## Ca2MgAl intermetallic (P4/mmm)
DFT (r2SCAN) results
abs. cross section per particle volume (small sphere in water, 400–700 nm): 21 μm²/μm³
abs. cross section per particle volume (small sphere in water, 700–1350 nm): 9.4 μm²/μm³

## ordered YTe0.25Se0.75 (Pm-3m)
r2SCAN+rVV10 results
abs. cross section per particle volume (small sphere in water, 400–700 nm): 49 μm²/μm³
abs. cross section per particle volume (small sphere in water, 700–1350 nm): 5.6 μm²/μm³

## Ba3Mg4Sn4 intermetallic (Immm)
DFT (r2SCAN) results
abs. cross section per particle volume (small sphere in water, 400–700 nm): 10 μm²/μm³
abs. cross section per particle volume (small sphere in water, 700–1350 nm): 2.2 μm²/μm³

## MgPd2Al3 intermetallic (P6/mmm)
DFT (r2SCAN) results
abs. cross section per particle volume (small sphere in water, 400–700 nm): 21 μm²/μm³
abs. cross section per particle volume (small sphere in water, 700–1350 nm): 3.2 μm²/μm³